{"formula": "AlB3N4", "sg": "R3m", "case": "at 1.5 GPa", "xc": "rVV10", "volume change [%]": -4.384}
{"formula": "mercury magnesium sulfide HgMg3S4", "sg": "P3m1", "xc": "GLLB-SC", "conduction-band effective mass [m₀]": 0.27}
{"formula": "Li2HfO3", "sg": "C2/m", "case": "+3% biaxial strain in the (001) plane", "xc": "PBE", "strain energy Es [meV atom⁻¹]": 18.09, "mean in-plane stress (negative in compression) [GPa]": 8.226}
{"formula": "tantalum niobium phosphide TaNb2P3", "sg": "C2/m", "xc": "r2SCAN", "average P-site bond length (6 nearest neighbors) [Å]": 2.537}